DFT results

Formula	Space group	System	Functional	Remark	Result
GaIn<sub>2</sub>As<sub>3</sub>	No. 44	strained +4.5% in shear between [001] and [100]	AM05	-	energy relative to the unstrained cell 6.664 meV/atom; shear stress 1.809 GPa
Sn<sub>2</sub>Si<sub>7</sub>C	No. 1	-2.4% isotropic strain within the (001) plane	GFN1-xTB (tight binding)	-	energy relative to the unstrained cell 10.57 meV/atom; mean in-plane stress, positive in tension -3.323 GPa
Mg5Zn2O7	R-3m	+3% uniaxial strain along [11-20]	SevenNet-l3i5 (machine-learned potential)	-	energy relative to the unstrained cell 5.758 meV/atom; uniaxial stress, positive in tension 6.174 GPa
W4Se7Te	P3m1	+1% biaxial strain in the (0001) plane	PBE+D3(BJ)	-	energy relative to the unstrained cell 2.708 meV/atom; mean in-plane stress, positive in tension 2.156 GPa
α-cobalt	No. 194	+1.6% isotropic strain within the (0001) plane	PET-OMat-S (machine-learned potential)	-	energy relative to the unstrained cell 6.136 meV/atom; mean in-plane stress, positive in tension 5.579 GPa
alpha-germanium telluride	-	-2.4% (10-10) biaxial strain, out-of-plane dimension fixed	GGA-PBEsol	doubtful	energy relative to the unstrained cell 12.23 meV/atom
h-tungsten trioxide	No. 191	ε = +1.6% along [0001], all other strain components zero	PET-OMAD-S (machine-learned potential)	-	energy relative to the unstrained cell 6.405 meV/atom; uniaxial stress, positive in tension 8.313 GPa
Al<sub>3</sub>CuCo<sub>2</sub>	No. 12	-3.6% (001) biaxial strain, out-of-plane dimension fixed	EAM (force field)	doubtful: it relaxed to a cell whose proportions differ from the given one's by over 8%	energy relative to the unstrained cell 22.11 meV/atom; mean in-plane stress, positive in tension -7.477 GPa
TiSi<sub>3</sub>C<sub>4</sub>	No. 115	ε = +2.4% along [001], all other strain components zero	GGA-PBEsol	-	energy relative to the unstrained cell 6.552 meV/atom; uniaxial stress, positive in tension 8.140 GPa
Sc5PtSb3	P63/mcm	+1.5% biaxial strain in the (0001) plane	MACE-MPA-0 (machine-learned potential)	-	energy relative to the unstrained cell 5.054 meV/atom; mean in-plane stress, positive in tension 2.437 GPa
NiRu	R-3m	+3.6% biaxial strain in the (0001) plane	CHGNet 0.3.0 (machine-learned potential)	-	energy relative to the unstrained cell 33.37 meV/atom; mean in-plane stress, positive in tension 11.11 GPa
NiCoSi<sub>4</sub>	No. 12	strained +2.25% in shear between [010] and [001]	GFN1-xTB (tight binding)	-	energy relative to the unstrained cell 0.449 meV/atom; shear stress 0.726 GPa
InScY<sub>6</sub>N<sub>8</sub>	No. 12	ε_[001] = +1.2%, uniaxial	PET-MAD-S 1.6 (machine-learned potential)	-	energy relative to the unstrained cell 1.697 meV/atom; uniaxial stress, positive in tension 3.141 GPa
GeSc<sub>2</sub>TeS<sub>3</sub>	No. 44	+1.2% isotropic strain within the (001) plane	PET-OMat-S (machine-learned potential)	-	energy relative to the unstrained cell 2.568 meV/atom; mean in-plane stress, positive in tension 1.444 GPa
WVSi<sub>4</sub>	No. 12	ε_[010] = +1%, uniaxial	SevenNet-0 (machine-learned potential)	-	energy relative to the unstrained cell 0.675 meV/atom; uniaxial stress, positive in tension 1.617 GPa
Cd2ZnSe3	P3m1	-0.75% biaxial strain in the (11-20) plane	Stillinger-Weber (force field)	-	energy relative to the unstrained cell 1.006 meV/atom; mean in-plane stress, positive in tension -0.842 GPa
Sn<sub>2</sub>Au<sub>3</sub>Cu<sub>3</sub>	No. 187	+0.8% isotropic strain within the (10-10) plane	MACE-MPA-0 (machine-learned potential)	-	energy relative to the unstrained cell 0.227 meV/atom; mean in-plane stress, positive in tension 0.266 GPa
VNiCu	Imm2	+1.5% uniaxial strain along [001]	r²SCAN	doubtful: it includes the strain energy of another functional's geometry	energy relative to the unstrained cell 1.347 meV/atom
Sc3InN4	I4/mmm	+2% biaxial strain in the (001) plane, other dimensions held	PET-MAD-S 1.6 (machine-learned potential)	-	energy relative to the unstrained cell 12.24 meV/atom; mean in-plane stress, positive in tension 8.028 GPa
MnIr	No. 123	+2.4% isotropic strain within the (001) plane	SevenNet-l3i5 (machine-learned potential)	-	energy relative to the unstrained cell 12.98 meV/atom; mean in-plane stress, positive in tension 5.163 GPa
Al<sub>2</sub>InScN<sub>4</sub>	No. 82	ε_[001] = +2.4%, uniaxial	PET-OMAD-S (machine-learned potential)	-	energy relative to the unstrained cell 2.352 meV/atom; uniaxial stress, positive in tension 2.579 GPa
Fe<sub>3</sub>Mn	No. 166	+1% (11-20) biaxial strain, out-of-plane dimension fixed	MEAM (force field)	-	energy relative to the unstrained cell 2.837 meV/atom; mean in-plane stress, positive in tension 3.728 GPa
Sc2GeSiO7	Cm	+1.6% biaxial strain in the (001) plane	GGA-PBEsol	-	energy relative to the unstrained cell 3.445 meV/atom; mean in-plane stress, positive in tension 2.917 GPa
Ga<sub>4</sub>InAs<sub>5</sub>	No. 44	+2% isotropic strain within the (001) plane	GFN1-xTB (tight binding)	-	energy relative to the unstrained cell 4.600 meV/atom; mean in-plane stress, positive in tension 1.490 GPa
Ga<sub>3</sub>P<sub>2</sub>As	No. 44	ε_[001] = +1.2%, uniaxial	PET-OMAD-S+D3(BJ) (machine-learned potential)	-	energy relative to the unstrained cell 0.697 meV/atom; uniaxial stress, positive in tension 0.937 GPa
rock-salt AgCl	Fm-3m	+2% biaxial strain in the (001) plane, other dimensions held	GFN1-xTB (tight binding)	-	energy relative to the unstrained cell 7.320 meV/atom; mean in-plane stress, positive in tension 2.516 GPa
Nb1 Te4 W1	-	nanosheet, +3% uniaxial strain in its plane, at right angles to a shortest lattice vector, other dimensions held	PET-OMat-S (machine-learned potential)	-	energy relative to the unstrained cell 5.631 meV/atom; uniaxial stress, positive in tension 1.543 N/m
HfSi<sub>5</sub>N<sub>8</sub>	No. 82	ε_[001] = -1.6%, uniaxial	PET-MAD-S 1.6 (machine-learned potential)	-	energy relative to the unstrained cell 1.402 meV/atom; uniaxial stress, positive in tension -2.557 GPa
InS (indium monosulfide)	No. 187	-1.5% isotropic strain within the (0001) plane	PET-MAD-S 1.6+D3(BJ) (machine-learned potential)	-	energy relative to the unstrained cell 3.779 meV/atom; mean in-plane stress, positive in tension -1.642 GPa
Si3GeC2	Cc	+2.4% biaxial strain in the (001) plane, other dimensions held	r²SCAN	-	energy relative to the unstrained cell 19.14 meV/atom; mean in-plane stress, positive in tension 9.202 GPa
SnP	I4mm	-3% biaxial strain in the (001) plane, other dimensions held	PET-MAD-S 1.6 (machine-learned potential)	-	energy relative to the unstrained cell 29.09 meV/atom; mean in-plane stress, positive in tension -7.540 GPa
GaScYN<sub>3</sub>	No. 156	-3.6% isotropic strain within the (0001) plane	SevenNet-l3i5 (machine-learned potential)	-	energy relative to the unstrained cell 38.53 meV/atom; mean in-plane stress, positive in tension -14.69 GPa